Calculated properties

amorphous Ga2O3, reaction Ga-O + H2O → Ga-OH + H-O of one molecule with one Ga-O bond, at one 1.79 Å bond picked for a low product, with the attacked Ga bonded to 4 O, and the leaving O to 2 Ga at an angle of 103° to the bond, in the product
functional: r2SCAN+rVV10
remark: a learned potential made the glass; other bonds change too; the attacked bond doesn't fully break
Bader charge of the attacked Ga: 1.99 e
Bader charge of the leaving O: -1.27 e
Bader charge of the molecule's O: -1.29 e
Bader charge of the transferred H: 0.64 e

amorphous InGaZnO4, reaction Ga-O + HF → Ga-F + H-O of one molecule with one Ga-O bond, at one 1.92 Å bond picked as typical, with the attacked Ga bonded to 5 O, and the leaving O to 1 Ga, 2 Zn and 1 In at angles of 102°, 105° and 109° to the bond, before the molecule comes
functional: r2SCAN+rVV10
remark: a learned potential made the glass
Bader charge of the attacked Ga: 1.93 e
Bader charge of the leaving O: -1.27 e